Calculated properties

| formula | space group | case | theory | remark | result |
|---|---|---|---|---|---|
| an O vacancy with added 2 H near the interface of Al2O3 on As-terminated GaAs(001) | - | 1.8 Å into the amorphous Al2O3 from interface 1, the upper As-terminated (001) face of GaAs against Al2O3 | HSE06 | one site in one model; one charge is only metastable; the passivant doesn't stay bonded at the defect; its depth differs with its charge; this method missed its lab check | trap energy E_T − E_V for the +2/0 transition, with respect to the GaAs valence band -1.22 eV; trap energy E_T − E_V for the +1/0 transition, with respect to the GaAs valence band -2.99 eV |
| a-InGaZnO4 (low density, 5.53 g/cc) | - | Ga atom (with a share of the trapped electrons; neighbours O at 1.87, 1.90 and 1.93 Å; nearest metal In at 2.72 Å; 1.76 Å from the defect) at an O vacancy (charge 0; the missing O was bonded to 2 In and 2 Ga; nearest metals Ga at 1.8 Å, In at 1.9 Å, Ga at 2.4 Å, In at 2.6 Å and Ga at 3.4 Å) | LAK on r2SCAN geometries | such values missed their lab check; a learned potential made the glass | ⁷¹Ga quadrupolar coupling constant C_Q -13.8 MHz; η (EFG) 0.65 |
| non-crystalline In-Zn oxide of metal composition In:Zn = 1:3 | - | O vacancy holding one H (charge 0; as H on metal; the missing O was bonded to 2 In and 2 Zn; nearest metals In at 2.0 Å, Zn at 2.1 Å, Zn at 2.3 Å, In at 2.6 Å and Zn at 2.7 Å) | HSE06 | not checked against measurements; a learned potential made the glass; it may ionize in a larger cell | E(q) − [E(q+1) + E(q−1)]/2 (positive means charge state q is never stable) 0.94 eV |
| IrCl(CO) on Al/Ir-terminated IrAl(110) with 4.9 preadsorbed I atoms/nm² | - | 1.02 nm² surface supercell | rev-vdW-DF2 | - | sum of net atomic Bader charges over the adsorbate -1.26 e; change in surface work function after adsorption 0.70 eV; maximum harmonic vibrational wavenumber of the adsorbate 1792 cm^-1 |
| MoCl4(OH) + Cl⁻ channel of DEA to gaseous MoCl5(OH) | - | - | CCSD(T)//ωB97X-D3(BJ) | not checked against measurements; some of this molecule's thresholds have a large triples correction | thermochemical onset at 0 K -2.21 eV |
| wurtzite aluminum nitride | #186 | N_i, N↑ − N↓ equivalent to 1 μB at q = 0 and 0 μB at q = -1 | DD-r2SCAN | - | ΔQ (0/-1) 3.47 amu^½ Å; largest atom displacement on changing charge state, 0/-1 0.53 Å |
| amorphous multicomponent oxide with In, Ga and Zn cations in a mole ratio of 2:1:1 | - | Ga atom (bonded to 4 O; 3.70 Å from the defect) at interstitial H (charge +1; as a hydroxyl; nearest metals Zn at 2.6 Å, In at 2.7 Å, In at 3.0 Å, In at 3.0 Å and In at 3.0 Å) | r²SCAN | such values missed their lab check; a learned potential made the glass; includes a lasting rearrangement of the glass; the sign means little, as η is near 1 | ⁷¹Ga quadrupolar coupling constant C_Q 11.7 MHz; η (EFG) 0.93 |
| pristine Mo(110) slab | - | band of the antisymmetric deformation of CH3 bonded to In (2 modes per cell) at the reacting site after the step InMe3 → InMe2* + Me*, 1.1 nm² supercell | GGA-PBEsol | not checked against measurements; the product may have lower forms | infrared band strength per cell for out-of-plane polarisation 0.1 km/mol |